Computed values

Ta5Sb2As2 (space group C2/m) by r2SCAN+rVV10 (remark: doubtful: it includes the strain energy of another functional's geometry) => excess enthalpy over a mechanical mixture of I4/m Ta5As4 and I4/m Ta5Sb4 -17.42 meV/atom